Simulation summary

triclinic TlIn3Al4Se8 (P-1, triclinic)
functional: hybrid DFT (HSE06)
calculated band gap: 0.00 eV

MnFe2Pd (I-4m2)
functional: DFT (r2SCAN)
net magnetic moment: 2.45 μB per atom